Computed values

| Compound | Case | Functional | Remark | Thermodynamic threshold energy at 0 K [eV] |
|---|---|---|---|---|
| gas-phase ion-pair formation e⁻ + ZrCpCl3 → ZrCl3⁺ + Cp⁻ + e⁻ | - | PBE0-D3(BJ)//ωB97X-D3(BJ) | not checked against measurements | 10.25 |
| loss of Cl⁻ from SnClBr3 on gas-phase electron attachment to leave neutral SnBr3 | - | CCSD(T)//ωB97X-D3(BJ) | not checked against measurements | -0.02 |
| the gas-phase ion-pair formation e⁻ + AlMe(NEtMe) → AlMe⁺ + NEtMe⁻ + e⁻ | - | B2GP-PLYP-D3(BJ)//ωB97X-D3(BJ) | not checked against measurements | 9.51 |
| gas-phase dissociative ionization e⁻ + BH3(NHMe2) → BH3 + HNMe2⁺ + 2 e⁻ | - | CCSD(T)//ωB97X-D3(BJ) | not checked against measurements | 9.82 |
| the gas-phase dissociative ionization e⁻ + C5F12 → n-C3F7 + C2F5⁺ + 2 e⁻ | parent molecule: perfluoropentane | r²SCAN-D4//ωB97X-D3(BJ) | - | 12.62 |
| the gas-phase dissociative ionization e⁻ + IrMeCl → IrCl + CH3⁺ + 2 e⁻ | - | r²SCAN-D4//ωB97X-D3(BJ) | not checked against measurements; a ground state's spin is unsure | 12.78 |
| gas-phase dissociative electron attachment e⁻ + Ti(iPr)Cl3 → Ti(iPr)Cl2 + Cl⁻ | - | r²SCAN-D4//ωB97X-D3(BJ) | not checked against measurements | 0.94 |
| electron-impact cracking of CHF2 gas to CF2⁺ + H + 2e⁻ | - | B2GP-PLYP-D3(BJ)//ωB97X-D3(BJ) | not checked against measurements | 14.02 |
| gas-phase dissociative electron attachment e⁻ + SiH3(NHMe) → SiH3⁻ + NHMe | - | ωB97M-V//ωB97X-D3(BJ) | not checked against measurements | 2.66 |
| gas-phase ion-pair formation e⁻ + GaMe(iBu) → GaMe⁺ + iBu⁻ + e⁻ | - | PBE0-D3(BJ)//ωB97X-D3(BJ) | not checked against measurements | 9.10 |
| gas-phase reaction e + GeFCl → GeF + Cl⁺ + 2e | - | B2GP-PLYP-D3(BJ)//ωB97X-D3(BJ) | not checked against measurements | 17.08 |
| the gas-phase dissociative ionization e⁻ + MoCpH(CO) → MoH(CO)⁺ + Cp + 2 e⁻ | - | PBE0-D3(BJ)//ωB97X-D3(BJ) | not checked against measurements | 11.00 |
| gas-phase dissociative electron attachment e⁻ + IrMe → Ir + CH3⁻ | - | CCSD(T)//ωB97X-D3(BJ) | not checked against measurements | 2.81 |
| gas-phase ion-pair formation e⁻ + iPrCpH → C7H9⁺ (SMILES C[CH]C1=CC=CC1) + CH3⁻ + e⁻ | parent molecule: 1-isopropylcyclopentadiene | ωB97M-V//ωB97X-D3(BJ) | not checked against measurements | 9.37 |
| Br-loss channel forming AlClBr⁻ in DEA to gaseous AlClBr2 | - | PBE0-D3(BJ)//ωB97X-D3(BJ) | not checked against measurements | 1.81 |
| gas-phase electron-impact dissociative ionization Se(CF3)2 + e⁻ → CF3⁺ + Se(CF3) + 2e⁻ | - | PBE0-D3(BJ)//ωB97X-D3(BJ) | not checked against measurements | 11.67 |
| gas-phase dissociative ionization e⁻ + GeMe(OMe)3 → GeMe(OMe)2 + OCH3⁺ (rearranged) + 2 e⁻ | - | B2GP-PLYP-D3(BJ)//ωB97X-D3(BJ) | not checked against measurements | 11.18 |
| gas-phase ion-pair formation e⁻ + Ni(CO)3(CNMe) → Ni(CO)2(CNMe)⁻ + CO⁺ + e⁻ | CNMe: methyl isocyanide | ωB97M-V//ωB97X-D3(BJ) | not checked against measurements | 14.77 |
| the gas-phase ion-pair formation e⁻ + Al(iBu) → Al⁺ + iBu⁻ + e⁻ | - | CCSD(T)//ωB97X-D3(BJ) | not checked against measurements | 8.68 |
| gas-phase DEA reaction e⁻ + NbO → Nb⁻ + O | - | CCSD(T)//ωB97X-D3(BJ) | not checked against measurements; some of this molecule's thresholds have a large triples correction; an atom's spin-orbit lowering may be too small | 6.90 |
| the gas-phase dissociative ionization e⁻ + AgCl(N2) → Ag(N2) + Cl⁺ + 2 e⁻ | - | B2GP-PLYP-D3(BJ)//ωB97X-D3(BJ) | not checked against measurements; a ligand is only loosely held, with no true bond | 16.52 |
| the gas-phase dissociative electron attachment e⁻ + GaH2(NH2) → GaH2 + NH2⁻ | - | r²SCAN-D4//ωB97X-D3(BJ) | not checked against measurements | 3.26 |
| F-loss channel forming CH2F⁻ in DEA to gaseous CH2F2 | - | ωB97M-V//ωB97X-D3(BJ) | not checked against measurements | 4.88 |
| the gas-phase dissociative electron attachment e⁻ + SH(OMe) → S(OMe) + H⁻ | - | PBE0-D3(BJ)//ωB97X-D3(BJ) | not checked against measurements | 2.56 |
| gas-phase ion-pair formation e⁻ + ZrMe → Zr⁺ + CH3⁻ + e⁻ | - | B2GP-PLYP-D3(BJ)//ωB97X-D3(BJ) | not checked against measurements; a ground state's spin is unsure; spin-contaminated; an atom's spin-orbit lowering may be too small | 9.07 |
| I⁻ formation from gaseous MnI(CO)3 by electron-induced ion-pair dissociation, leaving Mn(CO)3⁺ | - | PBE0-D3(BJ)//ωB97X-D3(BJ) | not checked against measurements; a ground state's spin is unsure | 6.43 |
| gas-phase electron-impact dissociative ionization Ta(NH2)3 + e⁻ → NH2⁺ + Ta(NH2)2 + 2e⁻ | - | PBE0-D3(BJ)//ωB97X-D3(BJ) | not checked against measurements | 15.31 |
| H-loss channel forming SnH(CO)⁻ in DEA to gaseous SnH2(CO) | - | B2GP-PLYP-D3(BJ)//ωB97X-D3(BJ) | not checked against measurements | 1.24 |
| gas-phase dissociative ionization e⁻ + dmap → (CH3)2NCH2C(O)CH3 + H⁺ + 2 e⁻ | parent molecule: 1-dimethylamino-2-propoxyl radical | r²SCAN-D4//ωB97X-D3(BJ) | not checked against measurements | 14.54 |
| H⁻ formation from gaseous SiHCl2Br by electron-induced ion-pair dissociation, leaving SiCl2Br⁺ | - | r²SCAN-D4//ωB97X-D3(BJ) | not checked against measurements | 10.82 |
| loss of H⁻ from CHFI2 on gas-phase electron attachment to leave neutral CFI2 | - | r²SCAN-D4//ωB97X-D3(BJ) | not checked against measurements | 3.08 |
| F⁻ formation from gaseous SnHF by electron-induced ion-pair dissociation, leaving SnH⁺ | - | ωB97M-V//ωB97X-D3(BJ) | not checked against measurements | 8.86 |